DFT (r2SCAN) run on ZrO2:(Mg,W) in the polar Pca2₁ phase, on 6.25% and 6.25% of cation sites respectively, zero stress, single Zr28Mg2W2O64 SQS, lowest-energy unconstrained switching path found, 32 f.u. reversed (remark: not checked against measurements) finished: ferroelectric switching barrier = 11.9 meV per formula unit
r2SCAN+rVV10 run on HfO2:(Al,V) in the polar Pca2₁ phase, on 6.25% and 6.25% of cation sites respectively, cell relaxed to zero stress, single Hf28Al2V2O64 SQS, all units switched together through Pbcm, oxygen penetrating the cation planes (remark: not checked against measurements) finished: ferroelectric switching barrier = 136.1 meV per formula unit, relative energy of the reversed state (initial state = 0, dopants not redistributed) = -8.5 meV per formula unit, half the switched polarization along c = 90.2 μC/cm2
HSE06 on r2SCAN+rVV10 geometries run on wurtzite-type AlN with lithium substituted on 8.33% and hafnium on 16.7% of the cation sites, stress-free, single Al36Hf8Li4N48 special quasirandom structure, collective polarization reversal through the hexagonal-BN-like intermediate (remark: not checked against measurements) finished: ferroelectric switching barrier = 101.6 meV per formula unit
r2SCAN+rVV10 run on HfO2:(Al,Nb) in the polar Pca2₁ phase, on 6.25% and 6.25% of cation sites respectively, (001) film, 0% biaxial strain, Hf28Al2Nb2O64 SQS cell, homogeneous polarization switching via Pbcm with O crossing the cation planes (remark: not checked against measurements) finished: ferroelectric switching barrier = 160.4 meV per formula unit, relative energy of the reversed state (initial state = 0, dopants not redistributed) = 2.9 meV per formula unit, half the switched polarization along c = 73.6 μC/cm2
DFT-PBEsol run on wurtzite-type GaN with zinc substituted on 4.17% and tin on 4.17% of the cation sites, zero stress, single Ga44Zn2Sn2N48 SQS, lowest-energy unconstrained switching path found, 48 f.u. reversed (remark: not checked against measurements) finished: ferroelectric switching barrier = 108.1 meV per formula unit
HSE06 on r2SCAN+rVV10 geometries run on wurtzite-type GaN with zinc substituted on 8.33% and germanium on 8.33% of the cation sites, zero stress, single Ga40Zn4Ge4N48 SQS, lowest-energy unconstrained switching path found, 48 f.u. reversed (remark: not checked against measurements) finished: ferroelectric switching barrier = 104.2 meV per formula unit
HSE06 on r2SCAN+rVV10 geometries run on wurtzite-type AlN with calcium substituted on 16.7% and hafnium on 16.7% of the cation sites, (0001) film, biaxial strain ε = 0%, one Al32Ca8Hf8N48 quasirandom cell, lowest-lying unconstrained +P to −P path found, 48 f.u. (remark: not checked against measurements) finished: ferroelectric switching barrier = 34.7 meV per formula unit
DFT (r2SCAN) run on wurtzite ZnO doped with Li on 8.33% of cation sites and charge-compensated by vacancies on 4.17% of the O sites, zero stress, single Zn44Li4O46 SQS, lowest-energy unconstrained switching path found, 48 f.u. reversed (remark: not checked against measurements) finished: ferroelectric switching barrier = 46.9 meV per formula unit
HSE06 on r2SCAN+rVV10 geometries run on polar orthorhombic (Pca21) HfO2 with Gd on 12.5% of the cation sites and compensating vacancies on 3.12% of the O sites, (111) film at 0% biaxial strain, one quasi-random Hf28Gd4O62 cell, uniform polarization reversal with oxygen crossing the cation planes, through Pbcm (remark: not checked against measurements) finished: ferroelectric switching barrier = 203.9 meV per formula unit
HSE06 on r2SCAN+rVV10 geometries run on ZrO2:(Si,Sn) in the polar Pca2₁ phase, on 3.12% and 3.12% of cation sites respectively, at zero stress, one Zr30SiSnO64 SQS realization, spatially uniform switching, roles of polar and spacer layers exchanged (remark: not checked against measurements) finished: ferroelectric switching barrier = 8.4 meV per formula unit
HSE06 on r2SCAN+rVV10 geometries run on polar Pca2₁ HfO2 containing Ca on 6.25% of cation sites together with compensating O-site vacancies on 3.12% of O sites, uniform switching with polar-spacer interchange, (111) film, ε_biax = -2%, one quasirandom Hf30Ca2O62 cell (remark: not checked against measurements) finished: ferroelectric switching barrier = 62.2 meV per formula unit
r2SCAN+rVV10 run on ZnO (wurtzite), La content 12.5% of cation sites, compensating cation vacancies 6.25% of cation sites, zero stress, single Zn39La6O48 SQS, lowest-energy unconstrained switching path found, 48 f.u. reversed (remark: not checked against measurements) finished: ferroelectric switching barrier = 51.4 meV per formula unit
r2SCAN+rVV10 run on polar Pca2₁ HfO2 containing Li on 6.25% of cation sites together with compensating O-site vacancies on 4.69% of O sites, cell relaxed to zero stress, single Hf30Li2O61 SQS, all units switched together through Pbcm, oxygen penetrating the cation planes (remark: not checked against measurements) finished: ferroelectric switching barrier = 175.9 meV per formula unit, relative energy of the reversed state (initial state = 0, dopants not redistributed) = 24.5 meV per formula unit, half the switched polarization along c = 69.7 μC/cm2
DFT-PBEsol run on Hf0.5Zr0.5O2:(Sr,W) in the polar Pca2₁ phase, on 3.12% and 3.12% of cation sites respectively, zero stress, single Hf15Zr15SrWO64 SQS, lowest-energy unconstrained switching path found, 32 f.u. reversed (remark: not checked against measurements; its saddle is one of uniform reversal) finished: ferroelectric switching barrier = 30.5 meV per formula unit
HSE06 on r2SCAN+rVV10 geometries run on wurtzite-type AlN with lithium substituted on 12.5% and tantalum on 12.5% of the cation sites, zero stress, single Al36Li6Ta6N48 SQS, lowest-energy unconstrained switching path found, 48 f.u. reversed (remark: not checked against measurements) finished: ferroelectric switching barrier = 11.2 meV per formula unit
DFT (LDA) run on silicon-doped Hf0.75Zr0.25O2 in the polar Pca2_1 phase, Si on 3.12% of cation sites, no applied stress, one quasirandom Hf23Zr8SiO64 supercell, single-domain homogeneous reversal by way of the T phase (P4_2/nmc) (remark: not checked against measurements; the tetragonal structure is distorted) finished: ferroelectric switching barrier = 36.5 meV per formula unit, relative energy of the reversed state (initial state = 0, dopants not redistributed) = -1.6 meV per formula unit, half the switched polarization along c = 51.9 μC/cm2
DFT (r2SCAN) run on polar Pca2₁ ZrO2 containing Pr on 6.25% of cation sites together with compensating O-site vacancies on 1.56% of O sites, cell relaxed to zero stress, single Zr30Pr2O63 SQS, all units switched together through Pbcm, oxygen penetrating the cation planes (remark: not checked against measurements) finished: ferroelectric switching barrier = 135.0 meV per formula unit, relative energy of the reversed state (initial state = 0, dopants not redistributed) = 4.8 meV per formula unit, half the switched polarization along c = 67.0 μC/cm2
DFT-PBEsol run on polar orthorhombic (Pca21) Hf0.5Zr0.5O2 with Zn on 3.12% of the cation sites and compensating vacancies on 1.56% of the O sites, (001) film at -2% biaxial strain, one quasi-random Zr16Hf15ZnO63 cell, uniform polarization reversal with oxygen crossing the cation planes, through Pbcm (remark: not checked against measurements) finished: ferroelectric switching barrier = 124.7 meV per formula unit, relative energy of the reversed state (initial state = 0, dopants not redistributed) = 0.7 meV per formula unit, half the switched polarization along c = 64.8 μC/cm2
DFT-PBEsol run on polar orthorhombic (Pca21) Hf0.5Zr0.5O2 with Ti on 12.5% of the cation sites, (001) film at 0% biaxial strain, one quasi-random Hf14Zr14Ti4O64 cell, uniform polarization reversal with the polar and spacer layers swapping roles (remark: not checked against measurements) finished: ferroelectric switching barrier = 50.3 meV per formula unit, relative energy of the reversed state (initial state = 0, dopants not redistributed) = 0.1 meV per formula unit, half the switched polarization along c = 53.4 μC/cm2
DFT (LDA) run on wurtzite GaN with Li on 12.5% of the cation sites and Hf on 25% of the cation sites, stress-free, one quasi-random Ga30Hf12Li6N48 cell, lowest unconstrained path found for polarization reversal in 48 formula units (remark: not checked against measurements) finished: ferroelectric switching barrier = 67.3 meV per formula unit
HSE06 on r2SCAN+rVV10 geometries run on polar orthorhombic (Pca21) HfO2 with N on 1.56% of the anion sites and H on 1.56% of the anion sites, stress-free, Hf32O62NH cell, uniform polarization reversal with the polar and spacer layers swapping roles (remark: not checked against measurements; may be too low, as this method's own top may lie elsewhere; another path to the same state is lower) finished: ferroelectric switching barrier = 61.6 meV per formula unit
DFT (LDA) run on polar orthorhombic (Pca21) ZrO2 with Zn on 3.12% of the cation sites and compensating vacancies on 1.56% of the O sites, (111) film at +2% biaxial strain, one quasi-random Zr31ZnO63 cell, lowest unconstrained path found for polarization reversal in 32 formula units (remark: not checked against measurements) finished: ferroelectric switching barrier = 4.8 meV per formula unit
DFT-PBEsol run on La,F-codoped polar orthorhombic Hf0.5Zr0.5O2 (Pca2₁) with La on 3.12% of cation sites and F on 1.56% of anion sites, cell relaxed to zero stress, single Zr16Hf15LaO63F SQS, all units switched together through Pbcm, oxygen penetrating the cation planes (remark: not checked against measurements) finished: ferroelectric switching barrier = 146.1 meV per formula unit, relative energy of the reversed state (initial state = 0, dopants not redistributed) = 0.6 meV per formula unit, half the switched polarization along c = 66.4 μC/cm2
r2SCAN+rVV10 run on polar Pca2₁ orthorhombic Hf0.5Zr0.5O2, (101) film, -1% biaxial strain, Hf16Zr16O64 SQS cell, homogeneous polarization switching via Pbcm with O crossing the cation planes (remark: not checked against measurements) finished: ferroelectric switching barrier = 139.9 meV per formula unit, half the switched polarization along c = 66.3 μC/cm2, projection of the spontaneous electric polarisation onto the film normal = 48.2 μC/cm2